Calculated properties

amorphous Al2O3 on amorphous In3GaZn2O8, O atom (bonded to 1 W at 1.78 Å and 1 Zn at 2.15 Å with an angle of 102°; bonded to the added W; 6.3 Å into the amorphous In3GaZn2O8 from the other interface) at W on In's site with added H (charge +3; spin moment 1 μB; 7.0 Å into the amorphous In3GaZn2O8 from the interface) in a stack | PBEsol ΔSCF on HSE06 geometries (remark: atoms' shifts narrowly missed their lab check; one small model of the interface; the mean of any spin-split line; includes a wider rearrangement of the stack) | core-level O 1s binding-energy shift (relative to the mean line inside the amorphous In3GaZn2O8 without the defect): 1.08 eV